Task: estimate the ωB97X-D3(BJ) result for the transition state for the oxidative addition reaction W(CO)5 + CH4 → WH(CH3)(CO)5 in the gas phase (singlet path).
Answer: magnitude of the imaginary frequency 730 cm-1 and total Hirshfeld charge on the first reactant's atoms 0.06 e

Task: estimate the r2SCAN + T-matrix and Boltzmann transport result for C substituting for O in MgO (magnesium monoxide) (charge -2, no free-carrier scattering, 1e20 defects/cm³) (remark: this method missed its lab check on dopants that give free carriers; the defect's scattering is probably a little low).
Answer: lattice thermal conductivity at 300 K (free paths limited by boundaries to 20 nm) 16.8 W/(m K), lattice thermal conductivity at 300 K (free paths limited by boundaries to 100 nm) 27.2 W/(m K) and lattice thermal conductivity at 300 K (free paths limited by boundaries to 1000 nm) 37.4 W/(m K)